First-principles data

## a 6-atom Rh cluster on Ti(0001), lowest form found, unreacted with the surface
r²SCAN+rVV10 results
remark: this method missed its lab check; a larger cell may hold a lower, longer shape; the slab's magnetism may be an artefact
binding energy per atom against isolated adatoms (positive if bound): 0.28 eV
energy to detach one atom as an isolated adatom: 0.42 eV
energy per atom relative to the bulk metal: -0.80 eV
binding energy per atom against free atoms (positive if bound): 6.59 eV
energy to split into adsorbed clusters of 4 and 2 atoms: 0.35 eV
energy to split into adsorbed clusters of 3 and 3 atoms: 0.40 eV

## cluster of 2 Ir atoms on α-cristobalite SiO2(101) with 4.9 surface Cl per nm², putative global minimum, unreacted with the surface
HSE06+D3(BJ)//r²SCAN+rVV10 results
remark: the same calculation in r2SCAN+rVV10 missed its lab check; an atom lies within the surface; rests on an intact structure that is metastable against reacting with the surface
binding energy per atom against isolated adatoms (positive if bound): 0.84 eV
energy to detach one atom as an isolated adatom: 1.69 eV
binding energy per atom against free atoms (positive if bound): 2.39 eV

## tin cluster containing 5 atoms, supported on tungsten(110), putative global minimum, unreacted with the surface
r²SCAN+rVV10 results
remark: this method missed its lab check
binding energy per atom against isolated adatoms (positive if bound): 0.13 eV
energy to detach one atom as an isolated adatom: 0.01 eV
binding energy per atom against free atoms (positive if bound): 4.82 eV
energy to split into adsorbed clusters of 3 and 2 atoms: -0.02 eV

## a 4-atom Nb cluster on bare TiN(100), lowest form found, unreacted with the surface
DFT-PBEsol results
remark: the same calculation in r2SCAN+rVV10 missed its lab check; a much lower form may have been missed
binding energy per atom against isolated adatoms (positive if bound): 2.24 eV
energy to detach one atom as an isolated adatom: 3.95 eV
energy per atom relative to the bulk metal: 1.49 eV
energy to split into adsorbed clusters of 2 and 2 atoms: 3.03 eV

## a 2-atom Ti cluster on monolayer WS2, lowest form found, unreacted with the surface
r²SCAN+rVV10 results
remark: this method missed its lab check; rests on an intact structure that is metastable against reacting with the surface
binding energy per atom against isolated adatoms (positive if bound): 0.57 eV
energy to detach one atom as an isolated adatom: 1.14 eV
energy per atom relative to the bulk metal: 2.45 eV
binding energy per atom against free atoms (positive if bound): 2.43 eV

## a 2-atom Co cluster on Si(100)-(2×1), with one H on each dimer atom, lowest form found, including any reaction with the surface
rev-vdW-DF2 results
remark: the same calculation in r2SCAN+rVV10 missed its lab check; an atom lies within the surface; it reacts with the surface, and a lower structure may well be missing
binding energy per atom against isolated adatoms (positive if bound): -0.02 eV
energy per atom relative to the bulk metal: 1.28 eV
binding energy per atom against free atoms (positive if bound): 3.89 eV

## 3-atom Ag cluster on Ru(0001), with a full layer of H in fcc hollows, putative global minimum, unreacted with the surface
r²SCAN+rVV10 results
remark: this method missed its lab check
binding energy per atom against isolated adatoms (positive if bound): 0.30 eV
energy to detach one atom as an isolated adatom: 0.69 eV
energy per atom relative to the bulk metal: 0.87 eV
binding energy per atom against free atoms (positive if bound): 2.30 eV

## a 2-atom Pt cluster on Cu(111), lowest form found, unreacted with the surface
DFT-PBEsol results
remark: the same calculation in r2SCAN+rVV10 missed its lab check
binding energy per atom against isolated adatoms (positive if bound): 0.28 eV
energy to detach one atom as an isolated adatom: 0.55 eV
energy per atom relative to the bulk metal: 1.22 eV

## a 3-atom W cluster on bare monoclinic HfO2(-111), lowest form found, unreacted with the surface
DFT-PBEsol results
remark: the same calculation in r2SCAN+rVV10 missed its lab check; rests on an intact structure that is metastable against reacting with the surface; the flat form isn't level
binding energy per atom against isolated adatoms (positive if bound): 2.59 eV
energy to detach one atom as an isolated adatom: 3.96 eV
energy per atom relative to the bulk metal: 3.74 eV
binding energy per atom against free atoms (positive if bound): 5.40 eV

## Co_3 on one layer of hexagonal BN (h-BN), putative global minimum, unreacted with the surface
DFT-PBEsol results
remark: the same calculation in r2SCAN+rVV10 missed its lab check
binding energy per atom against isolated adatoms (positive if bound): 1.63 eV
energy to detach one atom as an isolated adatom: 2.36 eV
energy per atom relative to the bulk metal: 3.29 eV
binding energy per atom against free atoms (positive if bound): 2.53 eV

## a 4-atom Ti cluster on bare ZrN(100), lowest form found, unreacted with the surface
r²SCAN+rVV10 results
remark: this method missed its lab check; its magnetic state differs between methods
binding energy per atom against isolated adatoms (positive if bound): 0.98 eV
energy to detach one atom as an isolated adatom: 1.91 eV
energy per atom relative to the bulk metal: 0.74 eV
binding energy per atom against free atoms (positive if bound): 4.14 eV
energy to split into adsorbed clusters of 2 and 2 atoms: 1.90 eV

## gold cluster containing 6 atoms, supported on rhodium(111), putative global minimum, unreacted with the surface
RPBE results
remark: the same calculation in r2SCAN+rVV10 missed its lab check; a larger cell may hold a lower, longer shape
binding energy per atom against isolated adatoms (positive if bound): 0.13 eV
energy to detach one atom as an isolated adatom: 0.27 eV
energy per atom relative to the bulk metal: -0.12 eV
binding energy per atom against free atoms (positive if bound): 2.58 eV
energy to split into adsorbed clusters of 4 and 2 atoms: 0.43 eV
energy to split into adsorbed clusters of 3 and 3 atoms: 0.26 eV